When CaCdC4N4S4 (C2) is calculated with r2SCAN, the formation energy is -0.27 eV/atom. When SrCaMg2Hg4Al4 (C2/m) is calculated with MS0 (remark: doubtful: it includes the strain energy of another functional's geometry), the formation energy is -0.38 eV/atom. We ran HSE06 on Zn5In2Se8 (I-4m2) and found that its formation energy is -0.79 eV/atom. When hexagonal YGaO3 (P6_3cm, No. 185) is calculated with AM05 (remark: doubtful: it includes the strain energy of another functional's geometry), the formation energy is -2.79 eV/atom. We ran PET-OMat-S+D3(BJ) (machine-learned potential) on Mg3Cd2HgTe6 (Cm) and found that its formation energy is -0.53 eV/atom. When Sc8Ir2CuAu3In2 (Pm, No. 6) is calculated with vdW-DF2 (remark: doubtful: it includes the strain energy of another functional's geometry), the formation energy is -0.70 eV/atom. We ran rev-vdW-DF2 on Cu2RuBr6 (R-3, No. 148) and found that its formation energy is -0.53 eV/atom. We ran PET-MAD-S 1.6 (machine-learned potential) on LiCdHgGaTe4 (I-4, No. 82) and found that its formation energy is -0.58 eV/atom. We ran PBEsol on AgCu3 (R-3m) and found that its formation energy is 0.09 eV/atom. When AgSnBi (I4mm, No. 107) is calculated with r2SCAN, the formation energy is 0.18 eV/atom. We ran MACE-MPA-0 (machine-learned potential) on Ni3Sn2Sb (Cmcm) and found that its formation energy is -0.27 eV/atom. When a sheet of AsSe2 (C2/m) (1 layer) is calculated with MACE-MPA-0+D3(BJ) (machine-learned potential), the formation energy is 0.02 eV/atom. We ran r2SCAN+SOC on Ga2B5N6P (R3m) (remark: doubtful: it includes the strain energy of another functional's geometry) and found that its formation energy is -0.53 eV/atom. When ordered Ir2Te0.75S2.25 (P1, No. 1) is calculated with LDA (remark: doubtful: it includes the strain energy of another functional's geometry), the formation energy is -0.32 eV/atom. We ran HSE06 on K3NbSe2Te2 (Fmm2, No. 42) and found that its formation energy is -1.07 eV/atom. We ran LDA on SrGeV2O8 (C2/m, No. 12) (remark: doubtful: it includes the strain energy of another functional's geometry) and found that its formation energy is -2.70 eV/atom. When NiSi (P4/mmm, No. 123) is calculated with r2SCAN, the formation energy is -0.26 eV/atom. In experiments on NiSi (Pnma), the formation enthalpy is -89.6 kJ/mol, or -0.464 eV/atom (298 K). We ran WC on BaMnFeAs2 (I-4m2) (remark: doubtful: it includes the strain energy of another functional's geometry) and found that its formation energy is -0.49 eV/atom. We ran HSE06 on MnFeCo2 (P4/mmm) and found that its formation energy is -0.26 eV/atom. We ran r2SCAN+rVV10 on Ba2ScO4 (I4/mmm, No. 139) and found that its formation energy is -3.07 eV/atom. When YSc2In3Te6 (C2/m, No. 12) is calculated with HSE06 (remark: doubtful: it includes the strain energy of another functional's geometry), the formation energy is -1.05 eV/atom. We ran SevenNet-0 (machine-learned potential) on HfZr2Fe (Cmc2_1, No. 36) and found that its formation energy is -0.14 eV/atom. We ran PBEsol on Ag2HgGeTe2S2 (C2) and found that its formation energy is -0.13 eV/atom. When Heusler ScNi2Al is calculated with r2SCAN+rVV10, the formation energy is -0.63 eV/atom.